| crystal | case | theory | remark | result |
|---|---|---|---|---|
| (101) surface of α-cristobalite SiO2 with a single-silanol density of 4.9 nm⁻² | O atom (in C9H24N3O3Zr; bonded to 2 O) of the adsorbed product of the step O-Zr(NEtMe)3* + O3 → O-Zr(NEtMe)2(NMeCHMe-OOOH)* (earlier: Zr(NEtMe)4 binds at O-H and loses NEtMe as HNEtMe), adsorbate coverage of 0.61 per nm² | r2SCAN ΔSCF on r2SCAN+rVV10 geometries | its lab check passed, but had no case like this; the product may have lower forms; less sure, as electrons probably drifted into a level that the hole pulls down | O 1s BE (vs. E_vac of the adsorbate-free surface, one-point calibration to experiment) 540.23 eV; binding energy offset of the oxygen 1s photoemission peak from the substrate's own peak 2.26 eV; relaxation contribution to the O 1s chemical shift with respect to the substrate peak -0.93 eV |
| amorphous HfO2 with a surface OH density of 6.7 nm⁻² | surface O atom (bonded to H and Hf, and to Zn of the adsorbate; donating an H bond to O; 0.1 Å below the adsorbate-free surface's top heavy atom) beside the adsorbed product of the step O-H* + ZnEt2 → O-ZnEt* + C2H6, adsorbate coverage of 0.84 per nm² | HSE06 ΔSCF on r2SCAN+rVV10 geometries | its lab check passed, but had no case like this; one small patch, and a learned potential made the glass; the product may have lower forms | O 1s BE (vs. E_vac of the adsorbate-free surface, one-point calibration to experiment) 535.70 eV; binding energy offset of the oxygen 1s photoemission peak from the substrate's own peak 1.35 eV |
| hydroxyl-covered wurtzite-type ZnO(0001) bearing 5.6 bridge-bonded OH groups per square nanometer | surface O atom (bonded to 2 Zn, and to In of the adsorbate; 0.1 Å above the adsorbate-free surface's top heavy atom) beside the adsorbed product of the step O-InMe(dmp)* + H2O → O-In(OH)(dmp)* + CH4 (earlier: InMe2(dmp) binds at O-H and loses Me as CH4; dmp = 3-dimethylaminopropyl), adsorbate coverage of 0.92 per nm² | HSE06 ΔSCF on r2SCAN+rVV10 geometries | its lab check passed, but had no case like this; the slab has an unscreened polarization field; the slab's own field lowers the top's lines by roughly 0.2 eV against the substrate's; the product may have lower forms | O 1s BE (vs. E_vac of the adsorbate-free surface, one-point calibration to experiment) 532.27 eV; binding energy offset of the oxygen 1s photoemission peak from the substrate's own peak -0.84 eV |